DFT results

Calculations on BaHfSe3 [P63/mmc] with optPBE-vdW yield a volume per atom of 29 Å³ per atom.
Calculations on SiGe [P63mc] with DFT (PBEsol) yield a C33 of 184.0 GPa, a C44 of 47.83 GPa, a Poisson's ratio (Hill) of 0.215, an empirical Vickers hardness estimate of 8.643 GPa, a longitudinal sound velocity vl (polycrystalline) of 6.325 km s⁻¹ and a vt (polycrystal) of 3.811 km s⁻¹.